DFT results

## clean Mo(110), reaction EtI → I* + C2H5* (EtI = iodoethane), 1.12 nm² surface unit cell
r²SCAN+rVV10 results
d_TS(C–I) of the bond cleaved in the reaction: 2.59 Å
lower bound on the imaginary frequency along the reaction coordinate at the transition state: 206 cm^-1